Simulation summary

## potassium europium sulfide (KEuS2) [R-3m]
r2SCAN+rVV10 results
bulk over shear modulus: 1.65
longitudinal sound speed: 4.38 km/s
transverse sound speed: 2.54 km/s
mean sound speed: 2.81 km/s
Debye temperature: 280 K
minimum lattice thermal conductivity: 0.59 W/(m K)

## K3RuO4F [I4/mcm]
r2SCAN meta-GGA results
electrons per atom (filled shells, F 2p): 5.8
band centre from the valence band top (filled shells, F 2p): -2.54 eV